First-principles data

crystal  symmetry  system  method  result
Ti5Si1.5Ga1.5  P63/mcm, No. 193  random mixed crystal  r²SCAN  energy of formation -0.65 eV per atom
Ruddlesden–Popper Ba3Zr2O7  -  Cl_O center, crystallographic site 4e, x/a = 0, y/b = 0, z/c = 0.31  HSE06  transition level above valence band (+1/0) 4.68 eV; transition level below conduction band (+1/0) 0.00 eV